Calculated properties

Crystal	Space group	Case	Theory	Remark	Electronic density of states near the Fermi level (within about 0.4 eV) [states/eV per atom]
Sn₃Ge₅	No. 6	-	PBEsol	-	0.089
Ge₃Si₃C₂	No. 156	-	GFN1-xTB (tight binding)	-	0.197
TaNbSi₂C₄	No. 156	neutral Ta interstitial (Taᵢ), supercell size: 32 atoms	r2SCAN	-	0.240
MoSn₃S₈	No. 166	-	PBE	-	0.478
CoPtSi4	R-3m	Al substituting for Co, 1 in 4	optB88-vdW	-	0.310
lanthanum hexaboride (LaB₆)	No. 221	-	PBE	-	0.119
HfSnS₄	-	Cl substituting for S (Cl_S) (next to 2 Hf and 1 Sn) in a sheet, doped with 6.25% chlorine	PBE	-	0.100
Li2CuS2	Pmm2	-	PBE	-	0.534
YNi2	Fd-3m	-	r2SCAN	-	0.637
rock-salt tin monophosphide	-	neutral P-site vacancy (V_P), supercell size: 32 atoms	optB86b-vdW	doubtful	0.391
SnGe₃	No. 186	neutral Ge-site vacancy (V_Ge) (next to 3 Ge and 1 Sn), supercell size: 32 atoms	PBE	-	0.160
Heusler TiNi₂Al	-	neutral Ti-site vacancy (V_Ti), supercell size: 32 atoms	PBEsol	-	0.770
SrCuSb	No. 194	neutral Sr-site vacancy (V_Sr), supercell size: 24 atoms	PBEsol	-	0.334
CdSnSb₂	No. 160	-	PBEsol	-	0.239
C15 HfV2	Fd-3m	Mn substituting for Hf, 1 in 8	r2SCAN	-	1.833
CuBi₂	No. 140	Ni substituting for Cu (Ni_Cu), sublattice concentration 1/8	PBEsol	-	0.483